{"compound": "CsNpO6U", "space_group": "#74", "method": "r2SCAN", "mean electron mass [m_e]": 26.00}